When Li on Ga's site in wurtzite GaN (space group P63mc) (charge -1, spin 1/2, about C3v symmetry, nucleus: Ga with 4 N at 1.94 to 1.95 Å, 4.37 Å from the atom with the most spin, mean of 6 alike) is calculated with PBEsol on HSE06 geometries, the e²qQ/h for ⁶⁹Ga is 2.38 MHz and the spin-up minus spin-down electron count in the atom's Voronoi cell is 0.001 electrons.

We ran HSE06 hybrid DFT on the Co_Ga defect in beta-Ga₂O₃ (charge +1, spin 1/2, on the Ga site with 6 O at a mean 2.00 Å, about Cs symmetry, nucleus: Ga with 4 O at 1.83 to 1.91 Å, 3.4 Å from the atom with the most spin, mean of 2 alike) and found that its e²qQ/h for ⁶⁹Ga is 21.5 MHz, its EFG asymmetry (Vxx − Vyy)/Vzz is 0.27 and its spin-up minus spin-down electron count in the atom's Voronoi cell is 0.001 electrons.

We ran r2SCAN on HSE06 geometries on the Ga_Si defect in 4H-SiC (4H polytype, charge 0, spin 1/2, on the hexagonal site of Si, about C1 symmetry, nucleus: Ga with 4 C at 1.98 to 2.06 Å, part of the defect, 2.06 Å from the atom with the most spin) and found that its e²qQ/h for ⁶⁹Ga is 23.1 MHz and its spin-up minus spin-down electron count in the atom's Voronoi cell is 0.021 electrons.

When Sn on In's site next to a vacancy of Ga in InGaZnO4 (space group P2/m) (Ga and Zn ordered in rows, charge -1, spin 1/2, on the In site with 6 O at a mean 2.19 Å, about C1 symmetry, nucleus: Ga with 5 O at 1.81 to 2.14 Å, 2.14 Å from the atom with the most spin) is calculated with r2SCAN on HSE06 geometries, the e²qQ/h for ⁶⁹Ga is -17.8 MHz and the spin-up minus spin-down electron count in the atom's Voronoi cell is -0.007 electrons.